Computed values

When Ba2CaPd3Bi4 (No. 115) is calculated with r2SCAN+rVV10, the density of states at the Fermi level with spin-orbit coupling is 0.42 per eV per atom. When CaAu2O4 (No. 88) is calculated with DFT-r2SCAN, the stiffness matrix element C11 is 172 GPa, the stiffness matrix element C12 is 72.5 GPa, the stiffness matrix element C13 is 76.8 GPa, the stiffness matrix element C33 is 246 GPa, the stiffness matrix element C44 is 55.2 GPa and the stiffness matrix element C66 is 47.1 GPa. We ran r2SCAN+rVV10 on HgC2NH8Br3 (P21/m) and found that its enthalpy of formation is -0.40 eV atom⁻¹. When SrHgAl (No. 44) is calculated with DFT-r2SCAN, the mean ε2 over 800–2500 nm (interband only, no Drude term) is 28. When SrLaCuSbO6 (Pc) is calculated with r2SCAN shifted to the HSE06 gap, the refractive index n (λ → ∞) is 1.98, the optical permittivity ε_opt is 3.92, the 589 nm refractive index is 2.02, the long-wavelength refractive-index anisotropy is 0.069, the 589 nm birefringence is 0.084 and the Abbe number is 31. When VFe2Pt6 (Fmmm) is calculated with DFT-r2SCAN, the plasma energy ħω_p is 5.46 eV, the r.m.s. Fermi speed is 5.46 ×10⁵ m/s, the λ × ρ_0 is 10.5 ×10⁻¹⁶ Ω m², the smallest intraband plasma frequency is 3.83 eV, the largest principal plasma frequency is 6.18 eV and the ρ_0λ along the best axis is 7.97 ×10⁻¹⁶ Ω m². When Cs4Ce3USe8 (No. 166) is calculated with r2SCAN+rVV10, the magnetic moment is 0.38 μB/atom. We ran r2SCAN+rVV10 on Ba2Mg2Bi3 (No. 12) and found that its 5p orbital population per Ba atom (occupied states) is 6.0, its mean energy of the filled barium 5p states measured from the valence band edge is -13.90 eV, its 6s orbital population per Bi atom (occupied states) is 1.8, its mean energy of the filled bismuth 6s states measured from the valence band edge is -10.44 eV, its 6p orbital population per Bi atom (occupied states) is 4.7 and its mean energy of the filled bismuth 6p states measured from the valence band edge is -1.90 eV.